Computed values

- InN in #194: PBE energy relative to the wurtzite structure 380.1 meV/atom
- AlN in P63/mmc, started as NiAs type: rSCAN energy relative to the wurtzite structure 345.9 meV/atom